At the ωB97M(2)//PBE0-D3(BJ) level, the gas-phase reaction [ZnCl(NMe2)]2 → 2 ZnCl(NMe2) (remark: not checked against measurements) shows a ΔH_298K of dissociation of 179.2 kJ/mol.

According to PBE0-D3(BJ), the gas-phase reaction [GaMe]2 → 2 GaMe has a ΔH_298K of dissociation of 39.4 kJ/mol and a ΔS_rxn at 298 K and 1 bar of 122 J/(mol K).

According to RPBE//PBE0-D3(BJ), the gas-phase reaction Mo2O2Cl8 → 2 MoOCl4 (remark: not checked against measurements) has a dissociation enthalpy (T = 298 K) of -32.1 kJ/mol.

According to CCSD(T)//PBE0-D3(BJ), the gas-phase reaction [InMe2(vinyl)]2 → 2 InMe2(vinyl) (remark: not checked against measurements) has a ΔH_298K of dissociation of 86.0 kJ/mol.

According to PBE0-D3(BJ), the gas-phase reaction [Mg(NEtMe)2]2 → 2 Mg(NEtMe)2 (remark: not checked against measurements) has a ΔH_298K of dissociation of 255.8 kJ/mol and a ΔS_rxn at 298 K and 1 bar of 211 J/(mol K).

At the PBE0-D3(BJ) level, the gas-phase reaction Co2Cl4 → 2 CoCl2 (remark: not checked against measurements; a ground state's spin is unsure) shows a dissociation enthalpy (T = 298 K) of 126.4 kJ/mol and a ΔS_rxn (298 K, 1 bar) of 141 J/(mol K).

According to ωB97M(2)//PBE0-D3(BJ), the gas-phase reaction [GaHMe2]2 → 2 GaHMe2 (remark: not checked against measurements) has a ΔH_298K of dissociation of 98.6 kJ/mol.

According to ωB97M-V//PBE0-D3(BJ), the gas-phase reaction [Li(OiPr)]2 → 2 Li(OiPr) (remark: not checked against measurements) has a ΔH_298K of dissociation of 236.3 kJ/mol, a reaction free energy at 298 K and 1 bar of 185 kJ/mol, a reaction free energy at 500 K and 1 bar of 146 kJ/mol and a reaction free energy at 700 K and 1 bar of 107 kJ/mol.

According to r2SCAN+rVV10//PBE0-D3(BJ), the gas-phase reaction Sc2Cl6 → 2 ScCl3 (remark: not checked against measurements) has a dissociation enthalpy (T = 298 K) of 201.0 kJ/mol.

At the ωB97M-V//PBE0-D3(BJ) level, the gas-phase reaction [TiCl4]2 → 2 TiCl4 (remark: not checked against measurements; the dimer is a loose pair) shows a ΔH_298K of dissociation of 11.5 kJ/mol, a reaction free energy at 298 K and 1 bar of -27 kJ/mol, a reaction free energy at 500 K and 1 bar of -58 kJ/mol and a reaction free energy at 700 K and 1 bar of -90 kJ/mol.

According to CCSD(T)//PBE0-D3(BJ), the gas-phase reaction [Mg(OH)2]2 → 2 Mg(OH)2 (remark: not checked against measurements) has a ΔH_298K of dissociation of 291.8 kJ/mol.

At the ωB97M(2)//PBE0-D3(BJ) level, the gas-phase reaction [Sn(NH2)2]2 → 2 Sn(NH2)2 (remark: not checked against measurements) shows a ΔH_298K of dissociation of 139.3 kJ/mol.

According to r2SCAN-D4//PBE0-D3(BJ), the gas-phase reaction [Sc(NMe2)3]2 → 2 Sc(NMe2)3 (remark: not checked against measurements) has a ΔH_298K of dissociation of 240.6 kJ/mol.

At the PBE0-D3(BJ) level, the gas-phase reaction [Mo(OH)5]2 → 2 Mo(OH)5 (remark: not checked against measurements; a ground state's spin is unsure) shows a ΔH_298K of dissociation of 64.4 kJ/mol and a ΔS_rxn at 298 K and 1 bar of 219 J/(mol K).

At the ωB97M-V//PBE0-D3(BJ) level, the gas-phase reaction [B(CF3)3]2 → 2 B(CF3)3 (remark: not checked against measurements; a species has a lower, rearranged form; the dimer is a loose pair) shows a ΔH_298K of dissociation of 28.6 kJ/mol, a reaction free energy at 298 K and 1 bar of -23 kJ/mol, a reaction free energy at 500 K and 1 bar of -61 kJ/mol and a reaction free energy at 700 K and 1 bar of -99 kJ/mol.

According to optB88-vdW//PBE0-D3(BJ), the gas-phase reaction Mo2I8 → 2 MoI4 (remark: not checked against measurements; a ground state's spin is unsure) has a dissociation enthalpy (T = 298 K) of 36.7 kJ/mol.